DFT results

crystal	symmetry	case	theory	E_vac − E_F [eV]
W2Mo3Si3 (010)	Ibam, orthorhombic	-	r2SCAN	4.1
Heusler DyPd2Sn (111)	-	-	r2SCAN	4.5
Ni5Pd4 (211)	I4/mmm, tetragonal	-	r2SCAN	4.5
A15 W3Si (211)	-	-	r2SCAN	4.4
Zr2WSi2 (201)	P4/mbm, tetragonal	-	r2SCAN	4.3
ReRu3 (30-31)	P6_3/mmc, hexagonal	-	r2SCAN	4.8
Er2B4C (103)	Immm, orthorhombic	-	r2SCAN	3.4
SrAl5 (11-20)	P6/mmm, hexagonal	-	r2SCAN+rVV10	4.0
Hf2AsTe2 (0001)	R-3m, rhombohedral	-	r2SCAN+rVV10	4.9
Na3Sc2Pb3 (10-10)	P6_3/mcm, hexagonal	-	r2SCAN	2.6
molybdenum triboride (MoB3)	R-3m, rhombohedral	(10-11) surface plane	r2SCAN	5.9
Ti3Si2 (111)	P4/mbm, tetragonal	-	r2SCAN	4.2